Calculated properties

crystal  space group  system  method  remark  electron affinity [eV]
VGaO4 (0 0 1)  C2/m  d_slab = 6.2 Å  GGA-PBEsol  -  4.6
InAlSe2  P-1  (100) surface, 4.9 Å film  GGA-PBEsol  -  3.7
Sn2Pb3Se5  -  (010) film, film thickness ~9 Å, {100}-oriented with respect to the parent cubic axes, Mg in place of the outermost Sn  r²SCAN  -  3.8
Nb2Mg2O7 (0 1 0)  C2/m  d_slab = 13.1 Å  rev-vdW-DF2  -  3.6
Sr3BeN2O  P4/mmm  (110) surface, 5.3 Å film  r²SCAN+rVV10  -  1.7
PtSSe  -  sheet  GGA-PBEsol  doubtful  4.8
Sc2Se3  R-3m  sheet, 1 layer  r²SCAN+D3(BJ)  -  4.9
InZnAsTe (11-20)  R3m  d_slab = 4.3 Å  HSE  -  3.3
BiCuS2 (1 0 0)  Fdd2  d_slab = 3.8 Å  vdW-DF3-opt1  -  3.3
BeP2 (0 0 1)  P21/c  d_slab = 6.9 Å  HLE17  -  4.5
half-Heusler CdNaAs (1 1 0)  -  d_slab = 9.2 Å  GGA-PBEsol  -  3.3
corundum-type In2S3 (11-20)  -  d_slab = 13.1 Å  HSE  -  5.5
GaAl2As3  P63mc  (10-10) surface, 10.4 Å film  PBEsol+D3(BJ)  -  3.9
KNa2P  Fm-3m  (110) surface, 7.6 Å film  GGA-PBEsol  -  3.0
GaLiSi2O6 clinopyroxene (0 0 1)  C2/c  d_slab = 7.4 Å  r²SCAN  -  3.7
Sr2HgGe  Fm-3m  (110) surface, 10.9 Å film  AM05  -  1.8
CaTiF6  Fm-3m  (001) surface, 12.3 Å film  HSE  -  4.0
RhSrF6 (11-20)  R-3m  d_slab = 7.2 Å  HISS  doubtful: this k-mesh is coarse for a metal  6.7
MnS2O6F2  P-3  sheet, 1 layer  LDA+U+SOC  -  2.6
WSe2  -  sheet  HISS  -  3.4
InAlAsSb  R3m  (11-20) surface, 6.5 Å film  HSE  -  4.5
NiLaSrO4 (1 0 0)  I4mm  d_slab = 3.8 Å  r²SCAN  -  3.8
AlGeO3 (11-20)  P-31m  d_slab = 7.3 Å  GGA-PBEsol  -  5.0
Sn2SrSe3 (10-10)  P-3m1  d_slab = 14.8 Å  r²SCAN  -  4.0